Calculated properties

Formula, Space group, Functional, Remark, Density of states N(E) averaged over approximately EF ± 0.2 eV [states/eV per atom], Spin polarisation of the electronic states near the Fermi level [%], max. atomic spin moment ms [Bohr magnetons]
Cr5Al intermetallic, P4/mmm, DFT (PBEsol), doubtful, 0.537, -11.81, 1.409
GdIr2Ga2, I4/mmm, DFT-LDA, -, 0.553, -15.42, 6.912